First-principles data

Within r2SCAN+rVV10, Pb6SSeTe4 in P3m1, trigonal (remark: without LO-TO splitting) is found to have a highest Γ-point phonon frequency of 193 cm-1.